Calculated properties

formula, space group, theory, result
Na6CoBr8, Fm-3m, r2SCAN meta-GGA, maximum atomic magnetic moment μ_max 2.62 Bohr magnetons; volume magnetization μ0M 0.00 T; energy gain of the FM state over the most stable alternative spin configuration -1 meV per magnetic atom
monoclinic CaCoF5, C2/c, r²SCAN+U, density 3.24 g/cm^3; formation energy with respect to competing phases -12 meV per atom